DFT results

1. reaction Ru(Me-amd)2(CO)2* → Ru(Me-amd)(CO)2* + Me-amd* on Ru(0001) precovered with 1.3 Me-amd per nm², 1.59 nm² cell, Me-amd: N,N'-dimethylacetamidinate: rev-vdW-DF2 (remark: the search may have missed a lower arrangement of the layer) Ru-N separation at the saddle point for the dissociating bond 3.10 Å, rigid-slab imaginary frequency at the first-order saddle point, given as a positive number 59 cm^-1, net Bader charge of the adsorbate at the transition state -1.29 e, ΔZPE‡ (forward) -0.03 eV